formula  space group  method  remark  shear sound speed (polycrystalline) [km/s]  Debye temperature ΘD from the average sound velocity [K]
InNiVBr6  P312  PBEsol  not the ground state  1.530  167.7
BGaInSb3  Imm2, orthorhombic  PBEsol  -  2.208  246.0
Br5CsRb3Tl  P1, triclinic  HSE06  -  1.264  119.6
ordered Ca2Al0.5Ga1.5O5  Fmm2, orthorhombic  SevenNet-l3i5 (machine-learned potential)  -  3.688  527.7
AgHg2InSeS3  Cm  MACE-MPA-0+D3(BJ) (machine-learned potential)  -  1.296  147.2
ordered In0.6Al0.4P0.2As0.8  R3m, rhombohedral  PBEsol  -  2.594  292.9
Cs3RbPb4I12  Pm  r²SCAN  -  1.109  102.8
Al3GaO8Si  Cm, monoclinic  MACE-MPA-0 (machine-learned potential)  -  5.008  767.2
CHf6NO  P312, trigonal  MACE-MPA-0 (machine-learned potential)  -  2.631  349.7
BGaIn3NP4  Cm, monoclinic  PET-OMAD-S (machine-learned potential)  -  2.924  364.9
CaMgO6Sn2  R3, rhombohedral  rigid-ion Morse (force field)  -  3.512  504.4
N4Sc5Y  C2/m, monoclinic  PET-OMat-S (machine-learned potential)  -  4.063  544.5
BeHgS2  R3m, rhombohedral  r²SCAN  -  2.248  277.4
PbPt3Si2Ti3  Imm2, orthorhombic  PBEsol  -  2.513  320.9
GaLaSe2  Pmn21, orthorhombic  HISS  -  2.510  283.8
RbVOBr3Cl  P1  r²SCAN  -  1.260  136.3